Calculated properties

crystal  functional  remark  insulator density [g/cm³]  insulator's optical permittivity
Zr₀.₈Sc₀.₂O₁.₉/4H-SiC heterojunction  r2SCAN  a learned potential made the glass  4.96  4.43
Ti₀.₇Mg₀.₃O₁.₇/4H-SiC heterojunction  r2SCAN  a learned potential made the glass  3.35  4.26
amorphous Nd0.6Si0.4O1.7 on 4H-SiC  r2SCAN  a learned potential made the glass  5.25  3.36
amorphous MgO on 4H-SiC  r2SCAN  a learned potential made the glass  2.91  2.90
Hf₀.₂Si₀.₈O₂/4H-SiC heterojunction  r2SCAN  a learned potential made the glass  3.27  2.34
amorphous Al0.7Ta0.3O1.8 on GaN  r2SCAN  a learned potential made the glass  4.62  3.04
amorphous Si0.7Ti0.3O2 on GaN  r2SCAN  a learned potential made the glass  2.36  2.53
amorphous Ga2Ge2O7 on GaN  r2SCAN  a learned potential made the glass  4.06  2.83
La₀.₆Ca₀.₄O₁.₃/4H-SiC heterojunction  r2SCAN  a learned potential made the glass  4.75  3.70
amorphous Ga0.7Sc0.3O1.5 on GaN  r2SCAN  a learned potential made the glass  4.45  3.51
B₀.₇Ge₀.₃O₁.₆₅/4H-SiC heterojunction  r2SCAN  a learned potential made the glass  2.29  2.13
amorphous Si0.7Ba0.3O1.7 on GaN  r2SCAN  a learned potential made the glass  3.33  2.45
Mg₀.₇Al₀.₃O₀.₈₄N₀.₂₁/4H-SiC heterojunction  r2SCAN  a learned potential made the glass  2.86  3.16
P₀.₇Hf₀.₃O₂.₃₅/GaN heterojunction  r2SCAN  a learned potential made the glass  3.31  2.28
amorphous Sc1O1.29N0.14 on 4H-SiC  r2SCAN  a learned potential made the glass  3.59  4.39
Nd₂O₃/GaN heterojunction  r2SCAN  a learned potential made the glass  6.47  4.08